First-principles data

When an In atom (neighbours O at 2.03, 2.07, 2.11, 2.23 and 2.40 Å; nearest metal Ga at 3.02 Å) in amorphous InGaZnO4 of low density (4.75 g/cm³) (defect-free, quenched sample 1) is calculated with LAK ΔSCF on r²SCAN geometries (remark: not checked against measurements; a learned potential made the glass), the In 3d BE shift vs. mean In BE of the defect-free film is 0.00 eV.